Calculated properties

crystal; space group; case; method; result
Pd₅CrP; P4/mmm, No. 123; -; PBEsol+DMFT; "highest long-lived on-site d-electron moment in the paramagnetic (PM) phase 4.211 μB; highest instantaneous on-site magnetic moment of the d electrons 4.321 μB"
Cr₃W; P4/mmm, No. 123; -; PBEsol+DMFT; "highest long-lived on-site d-electron moment in the paramagnetic (PM) phase 0.244 μB; highest instantaneous on-site magnetic moment of the d electrons 2.082 μB"
NiCo₃; P6₃/mmc, No. 194; neutral Ni vacancy defect (v_Ni), 24-site supercell; PBEsol+DMFT; "highest long-lived on-site d-electron moment in the paramagnetic (PM) phase 0.989 μB; highest instantaneous on-site magnetic moment of the d electrons 1.672 μB"
CrHfAs2; P-3m1; Ta substituting for Hf, 1 in 8; PBEsol+DMFT; "highest long-lived on-site d-electron moment in the paramagnetic (PM) phase 3.269 μB; highest instantaneous on-site magnetic moment of the d electrons 3.524 μB"
Heusler TiCo2Al; Fm-3m; Cr substituting for Co, 1 in 16; PBEsol+DMFT; "highest long-lived on-site d-electron moment in the paramagnetic (PM) phase 1.605 μB; highest instantaneous on-site magnetic moment of the d electrons 2.425 μB"
Pd₃NiCo₄; P6̄m2, No. 187; -; PBEsol+DMFT; "highest long-lived on-site d-electron moment in the paramagnetic (PM) phase 1.469 μB; highest instantaneous on-site magnetic moment of the d electrons 1.848 μB; effective mass enhancement 3.463"
ScMnCo2C; P2/m; neutral Sc vacancy, 30-atom cell; PBEsol+DMFT; "highest long-lived on-site d-electron moment in the paramagnetic (PM) phase 2.024 μB; highest instantaneous on-site magnetic moment of the d electrons 2.613 μB"
NiSeS; P213; -; PBEsol+DMFT; "highest long-lived on-site d-electron moment in the paramagnetic (PM) phase 0.320 μB; highest instantaneous on-site magnetic moment of the d electrons 1.104 μB"